DFT results

Compound & Symmetry & Case & Method & Remark & Result \\
\hline
cubic aluminum arsenide & F$\bar{4}$3m, cubic & struck As lattice atom, PKA coordinated by 4 Al, 144-atom supercell, 0 K, recoil direction [0.17 -1 0.01], 48° from the direction to a bonded neighbor, impact parameter 1.6 Å with the Al atom 4.4 Å ahead & r²SCAN molecular dynamics & not checked against measurements & TDE for any surviving defect 16.4 eV; displacement threshold energy E$_d$ for creating a Frenkel pair of any atom 16.4 eV \\
disilicon dinitride oxide & - & struck N lattice atom, sinoite structure, axes c < b < a, PKA bonded to 3 Si, 200-atom supercell, 0 K, recoil about 3° off [010] and 26° from the nearest bond direction, impact parameter 0.6 Å to the N atom 2.8 Å ahead & r²SCAN molecular dynamics & this method missed its lab check in oxides & TDE for any surviving defect 26.0 eV \\